Calculated properties

trigonal MgZnO2 (P3m1, #156) by LDA (remark: doubtful: it includes the strain energy of another functional's geometry) → ΔE relative to C2/m 13.31 meV atom⁻¹